Computed values

Calculations on a neutral Y monovacancy in CuGe4Pt3Y2 (P-4m2, tetragonal) (30 atoms/cell) with r²SCAN+SOC yield a density of states within about 0.4 eV of the Fermi energy of 0.432 states/eV per atom.
Calculations on Zr2ZnSi (Amm2) with GGA-PBEsol yield a polycrystalline transverse sound velocity of 3.546 km/s and a Θ_D (elastic) of 447.7 K.